DFT results

HSE06-D3(BJ)//r2SCAN+rVV10 run on amorphous SiO2 with an areal fluorine density of 4.1 atoms/nm², etch step (*O)SiF3 + ClF3(g) → *OClF2 + SiF4(g) (ClF3 breaking the last Si-O back bond; once the site has reacted with 2 HF), at the silicon atom originally bound to fluorine at 1.56, 1.57 and 1.57 Å and to oxygen at 1.60 Å, with the 1.60 Å bond being cleaved, 1.45 nm² slab model (remark: one edge is a state of the slab's back; one patch of a glass that a learned potential made; one site of one small amorphous model; the surface is metastable, as it has a lower form) finished: lowest unoccupied energy level of the slab relative to vacuum after the reaction step and removal of any gaseous product = -4.30 eV
HSE06-D3(BJ)//r2SCAN+rVV10 run on Ge(110) surface with each topmost Ge atom bonded to one H atom, etch step (*Ge)(*GeH)2Ge• + CH3Cl(g) → (*Ge)(*GeH)2GeCl + CH3(g) (the dangling bond taking Cl from CH3Cl), 1.36 nm² surface cell (remark: its k-points omit Γ, so the gap may be too wide) finished: lowest unoccupied energy level of the slab relative to vacuum after the reaction step and removal of any gaseous product = -2.91 eV
r2SCAN+rVV10 run on otherwise H-covered diamond(111) surface, reaction CH3* + H* → CH4(g) (recombinative desorption) at two neighbouring top atoms (C-CH3 and C-H), 0.88 nm² supercell (remark: its k-points omit Γ, so the gap may be too wide) finished: slab LUMO energy relative to vacuum after the reaction step (any gaseous product removed) = -1.90 eV
r2SCAN+rVV10 run on bare GaAs(110), etch step *Ga + *AsH2 + HBr(g) → *Ga-Br + AsH3(g) (HBr turning AsH2 into AsH3; once the site has reacted with 2 HBr), 1.35 nm² cell (remark: its k-points omit Γ, so the gap may be too wide) finished: lowest unoccupied energy level of the slab relative to vacuum after the reaction step and removal of any gaseous product = -4.46 eV
r2SCAN+rVV10 run on CH3/Si(111) at 1 ML coverage (one CH3 on every topmost Si), etch step (*Si)3Si(CH3) + HCl(g) → (*Si)3SiCl + CH4(g) (HCl replacing CH3), 1.15 nm² surface cell (remark: its k-points omit Γ, so the gap may be too wide) finished: lowest unoccupied energy level of the slab relative to vacuum after the reaction step and removal of any gaseous product = -2.99 eV
HSE06-D3(BJ)//r2SCAN+rVV10 run on β-Si3N4(0001) with 6.0 NH2 and 6.0 NH per nm², reaction N-H* + Al(iBu)3 → N-Al(iBu)2* + isobutane (first ligand exchange), 1.50 nm² cell finished: slab LUMO energy relative to vacuum after the reaction step (any gaseous product removed) = -0.86 eV
r2SCAN+rVV10 run on otherwise clean GaP(110), reaction AsH2* + H* → AsH* + H2(g) (elimination from an adsorbed fragment; the group's H leaves with the other site's H) at two bonded surface atoms (Ga-AsH2 and P-H), 1.25 nm² cell (remark: its k-points omit Γ, so the gap may be too wide) finished: slab LUMO energy relative to vacuum after the reaction step (any gaseous product removed) = -3.93 eV
r2SCAN+rVV10 run on Si0.5Ge0.5(100)-(2×1), with one H on each dimer atom, etch step (*Ge)2(*SiH)Ge• + CF4(g) → (*Ge)2(*SiH)GeF + CF3(g) (the dangling bond taking F from CF4), 1.22 nm² cell (remark: its k-points omit Γ, so the gap may be too wide; one random arrangement of the alloy) finished: lowest unoccupied energy level of the slab relative to vacuum after the reaction step and removal of any gaseous product = -3.73 eV